Computed values

According to DFT-r2SCAN, MgNiGa (space group P4/nmm) has a density ρ of 5.36 g/cm3, an energy above the lowest-energy combination of other phases of 106 meV per atom, an atomisation energy per atom of 3.34 eV per atom and a DOS(E_F) of 0.51 per eV per atom.

Experiment gives GeS2 (amorphous) a shear modulus of 8.9 GPa and a Young's modulus of 20 GPa. According to r2SCAN+rVV10, GeS2 (space group I213) has a shear modulus μ of 10 GPa and a Young's modulus E of 24 GPa.

According to r2SCAN+rVV10, OsPt2Sb2As2Te2 (space group P21) has a net magnetization of 0.0 μ_B/atom.

At the r2SCAN+rVV10 level, Sn3O2F2 (space group C2/c) shows a cell volume per atom of 17 Å³ per atom.